Simulation summary

* monoclinic Li2Co3O6 [Cc]: r2SCAN+U Co–O nearest-neighbor distance 1.86 Å, Li–O nearest-neighbor distance 2.06 Å
* tetragonal BaSr2In [P4mm]: DFT (r2SCAN) atomic volume 47.5 A^3/atom
* tetragonal CoNiZn2 [I4/mmm]: DFT (r2SCAN) intensity reflection coefficient at 450 nm 43 %, intensity reflection coefficient at 550 nm 58 %, intensity reflection coefficient at 633 nm 62 %, intensity reflection coefficient at 650 nm 62 %
* monoclinic HoMnTeO6 [C2/c]: r2SCAN+U ΔE to next VB (same spin) 0.00 eV
* orthorhombic KSr2RuO5 [Immm]: DFT (r2SCAN) mh* along a 3.0 m_0, hole mass along the b-axis 12 m_0, mh* along c 31 m_0
* Cs3RbCo2Cl8 [P-3m1]: r2SCAN+U+rVV10 atomic volume 33.9 A^3/atom
* rhombohedral Sc2Mn2Fe15 [R-3m]: DFT (r2SCAN) EFG tensor eigenvalue Vzz for Sc 1.67 ×10²¹ V/m², EFG asymmetry (Sc) 0.00, magnitude of the Sc quadrupole coupling constant 8.86 MHz, highest ν_NQR(Sc) 1.90 MHz, EFG tensor eigenvalue Vzz for Mn 6.07 ×10²¹ V/m², EFG asymmetry (Mn) 0.00
* monoclinic Zn(NH3)2Se4 [P21]: r2SCAN+rVV10 B/G 1.79, longitudinal acoustic velocity 3.01 km s⁻¹, sound velocity vT (shear mode) 1.70 km s⁻¹, average speed of sound 1.89 km s⁻¹, characteristic Debye temperature Θ 231 K, amorphous limit of the lattice thermal conductivity 0.60 W/m-K
* orthorhombic FeCo5Pt12 [Cmmm]: DFT (r2SCAN) saturation magnetization 0.80 T, DOS spin polarization at EF -38 %
* cubic Tl2CdMoF6 [Fm-3m]: hybrid DFT (HSE06) largest sphere-integrated Mo moment magnitude 1.79 Bohr magnetons
* NiAuF [Cmc21]: DFT (r2SCAN) atomic volume 14.7 A^3/atom
* monoclinic CaMgGe2S6 [C2/c]: DFT (r2SCAN) Ge–S nearest-neighbor distance 2.16 Å, Mg–S nearest-neighbor distance 2.48 Å, Ca–S nearest-neighbor distance 2.77 Å
* Rb3AgPu2O9 [P-3m1]: DFT (r2SCAN) ΔE to next VB (same spin) 0.00 eV
* MoNi4Ru [Cmcm]: DFT (r2SCAN) magnitude of the Ru quadrupole coupling constant 24.6 MHz, highest ν_NQR(Ru) 7.02 MHz
* KLiWF6 [C2/c]: r2SCAN+U potassium 3p occupation number per atom 6.0, occupied K 3p band center relative to the valence band maximum -12.28 eV, tungsten 5d occupation number per atom 3.3, occupied W 5d band center relative to the valence band maximum -4.00 eV, fluorine 2p occupation number per atom 5.6, occupied F 2p band center relative to the valence band maximum -4.95 eV
* monoclinic TlFeSe2 [C2/m]: r2SCAN+rVV10 stiffness coefficient c11 35.2 GPa, stiffness coefficient c12 12.4 GPa, stiffness coefficient c13 16.8 GPa, stiffness coefficient c22 63.2 GPa, stiffness coefficient c23 20.9 GPa, stiffness coefficient c33 37.4 GPa